Calculated properties

Compound; Case; Functional; Remark; Result
non-crystalline HfO2 with 6.7 surface OH groups per square nanometer; "reaction O-[C3H9Si]* + Y(MeCp)3 → O-Y(MeCp)2* + [C3H9Si]MeCp (Y(MeCp)3 = tris(methylcyclopentadienyl)yttrium) at a full inhibitor layer of (dimethylamino)trimethylsilane (bound by SiMe3(NMe2) + H* → SiC3H9* + C2H7N; 2.5 per nm²), 1.19 nm² slab cell, gas phase at 10 Pa"; transition-state theory on r2SCAN+rVV10; "not checked against measurements; from a constrained structure, not a true saddle; one patch of a glass that a learned potential made; with estimated vibrations"; "log10 of the forward prefactor in s⁻¹ at 250 °C, with the adsorbed state as the initial state 11.1; log k (base 10, k in s⁻¹) for the surface reaction from the adsorbed state at 250 °C -25.4"
TiN(111), with a full layer of O in the places of the next N, and H on one O in three, carrying the product of O-H* + MoCp2H2 → O-MoH(C5H5)2* + H2; H2 adsorbed, 0.93 nm² supercell; RPBE//r2SCAN+rVV10; "not checked against measurements; the precursor's own reaction is doubtful; the reference surface relaxed to a lower form"; molecular ΔE_ads (negative for binding) 0.06 eV
bare Cu(110); "reaction MoCl5 → MoCl4* + Cl* at a full inhibitor layer of aniline (bound by aniline → C6H6N* + ½ H2; 3.7 per nm²), less one molecule per cell,, 1.08 nm² cell"; optB88-vdW//r2SCAN+rVV10; "not checked against measurements; other bonds change too; the inhibitors move aside, over an unknown barrier"; "TS energy relative to separated reactants -2.99 eV; activation barrier relative to the adsorbed state 0.30 eV; inhibitor-induced shift in transition-state energy (inhibited minus uninhibited surface, each at its best site) 0.64 eV; reaction energy from the separated reactants to the adsorbed products -3.13 eV"
bare (110) face of tungsten; "reaction Hf(NEtMe)4 → Hf(NEtMe)3* + NEtMe* (Hf(NEtMe)4 = tetrakis(ethylmethylamido)hafnium) at a full inhibitor layer of butanethiol (bound by BuSH → C4H9S* + ½ H2; 6.1 per nm²), less one molecule per cell,, 1.48 nm² slab cell, gas phase at 10 Pa"; transition-state theory on rev-vdW-DF2//r2SCAN+rVV10; "not checked against measurements; from a constrained structure, not a true saddle; the final products' energy is unknown; the reference layer relaxed to a lower form; with estimated vibrations"; "log10 of the net turnover frequency in s⁻¹ at 150 °C, neglecting competing reactions -88.5; log10 of the net turnover frequency in s⁻¹ at 250 °C, neglecting competing reactions -73.0; log10 of the net turnover frequency in s⁻¹ at 350 °C, neglecting competing reactions -62.4"
bare (0001) face of ruthenium; "reaction Ru(acac)2(CO)2 → Ru(acac)2(CO)* + CO* (Ru(acac)2(CO)2 = bis(acetylacetonato)dicarbonylruthenium) at a full inhibitor layer of acetic acid (bound by AcOH → C2H3O2* + ½ H2; 7.6 per nm²), less one molecule per cell,, 1.57 nm² supercell"; rev-vdW-DF2//r2SCAN+rVV10; "not checked against measurements; a higher saddle may lie on the way; from a constrained structure, not a true saddle; the inhibitors move aside, over an unknown barrier; the top may be a constrained point on the way into the layer"; "TS energy relative to separated reactants 1.74 eV; inhibitor-induced shift in transition-state energy (inhibited minus uninhibited surface, each at its best site) 4.73 eV"
OH/H-terminated Si0.5Ge0.5(100) (Si-OH and Ge-H on every dimer, alternating from side to side along the row); reaction Ge-H* + Ru(EtCp)2 → Ge-Ru(EtCp)* + EtCpH (Ru(EtCp)2 = bis(ethylcyclopentadienyl)ruthenium), 1.22 nm² supercell; r2SCAN+rVV10; "this method missed its lab check on barriers; a lower path may exist; crowded by its periodic images; one random arrangement of the alloy"; "activation barrier relative to the adsorbed state 2.10 eV; TS energy relative to separated reactants 1.10 eV"
non-crystalline SiO2 with 4.1 surface OH groups per square nanometer; "reaction [C4H12NSi]* + Mo(MeCp)(CO)2(NO) → [C4H12NSi]Mo(MeCp)(CO)(NO)* + CO (Mo(MeCp)(CO)2(NO) = dicarbonyl(methylcyclopentadienyl)(nitrosyl)molybdenum) at a full inhibitor layer of bis(dimethylamino)dimethylsilane (bound by SiMe2(NMe2)2 + H* → SiC4H12N* + C2H7N; 2.1 per nm²), less one molecule per cell,, 1.45 nm² slab cell, gas phase at 10 Pa"; transition-state theory on HSE06-D3(BJ)//r2SCAN+rVV10; "not checked against measurements; an unconfirmed saddle; one patch of a glass that a learned potential made; the reference layer relaxed to a lower form; the slab has a lower form; with estimated vibrations"; "log10 of the net turnover frequency in s⁻¹ at 150 °C, neglecting competing reactions -21.1; log10 of the net turnover frequency in s⁻¹ at 250 °C, neglecting competing reactions -17.5; log10 of the net turnover frequency in s⁻¹ at 350 °C, neglecting competing reactions -15.0"
non-crystalline Al2O3 with 7.2 surface OH groups per square nanometer; "reaction [C6H5N]H* + InMe3 → [C6H5N]InMe2* + CH4 (InMe3 = trimethylindium) at a full inhibitor layer of aniline (bound by aniline + OH* → C6H6N* + H2O; 4.5 per nm²), less one molecule per cell,, 1.11 nm² slab cell, gas phase at 10 Pa"; transition-state theory on rev-vdW-DF2//r2SCAN+rVV10; "not checked against measurements; one patch of a glass that a learned potential made; the slab has a lower form; with estimated vibrations"; "log10 of the net turnover frequency in s⁻¹ at 150 °C, neglecting competing reactions -7.6; log10 of the net turnover frequency in s⁻¹ at 250 °C, neglecting competing reactions -6.5; log10 of the net turnover frequency in s⁻¹ at 350 °C, neglecting competing reactions -5.7"